Computed values

With PBEsol, we obtain for wurtzite Al₀.₆₇Sc₀.₃₃N co-doped with Mg (2.08% of cation sites) and Si (2.08% of cation sites) (fully relaxed, single Al₃₀Sc₁₆SiMgN₄₈ SQS) (remark: the same calculation in r2SCAN+rVV10 missed its lab check) an electromechanical coupling kt² of 23.8 %.